DFT results

When an O atom (bonded to 2 In and 1 Ga; to 2 In, 1 Ga and 1 Zn without the defect; 3.48 Å from the defect) at an O vacancy (charge 0; the missing O was bonded to 1 Ga and 2 Zn; nearest metals Zn at 1.4 Å, Zn at 1.6 Å, Ga at 1.6 Å, Zn at 3.5 Å and Ga at 3.6 Å) in amorphous InGaZnO4 of low density (5.24 g/cm³) is calculated with LAK on r²SCAN geometries (remark: such values missed their lab check; a learned potential made the glass), the ¹⁷O quadrupole coupling constant (C_Q) is 2.95 MHz.